Simulation summary

beta-Si3N4 (P63/m), vacancy of N, on the N site with 3 Si neighbours at a mean 1.74 Å, net spin 0 μB at charge -1 and 1 μB at charge -2, in a metastable form at charge -2
functional: DD-r2SCAN + one-dimensional multiphonon theory with HSE06 coupling
remark: from an extrapolated curve; such values missed their lab check badly, and real capture can be far faster
direct MPE electron capture cross section at 300 K (initial charge -1): 1.6e-19 cm²

amorphous SiO2 with 4.1 OH per nm², HfCl4 adsorbed on a full inhibitor layer of acetic acid (bound by AcOH + OH* → C2H3O2* + H2O; 3.4 per nm²), 1.45 nm² cell, gas at 10 Pa
functional: transition-state theory on ωB97M-V//r2SCAN+rVV10
remark: not checked against measurements; one patch of a glass that a learned potential made; the slab has a lower form; with estimated vibrations
log10 of the equilibrium fractional coverage of the molecular (non-dissociated) precursor state at 250 °C, ignoring its reactions: -0.2

isolated neutral Ru–Sb diatomic system, lowest state found, referenced to the free atoms
functional: scalar-relativistic LDA
remark: not checked against measurements
interatomic potential at 0.35 Å: 8634.2 eV
interatomic potential at 0.4 Å: 5937.5 eV
interatomic potential at 0.45 Å: 4274.2 eV
interatomic potential at 0.5 Å: 3177.3 eV
interatomic potential at 0.6 Å: 1814.2 eV
interatomic potential at 0.7 Å: 1037.9 eV

AlN glass, reaction Al-N + H2 → Al-H + H-N of one molecule with one Al-N bond, at one 2.04 Å bond chosen for a low-lying TS, where the attacked Al has 4 N neighbors and the leaving N has 4 Al, at 87°, 114° and 116° to the bond
functional: transition-state theory on r2SCAN+rVV10
remark: not checked against measurements; a learned potential made the glass; no tunnelling or back reaction
log10 of the frequency factor in s⁻¹ at 25 °C, zero-point term included: 12.1
log10 of the frequency factor in s⁻¹ at 400 °C, zero-point term included: 12.2
log10 of the frequency factor in s⁻¹ at 900 °C, zero-point term included: 12.1